Fe3Mn2 (space group Fmmm, #69), at 6 GPa by PBEsol+DMFT => max. long-lived d moment (PM state) 1.574 μB, maximum short-time (τ = 0) d-shell moment 2.244 μB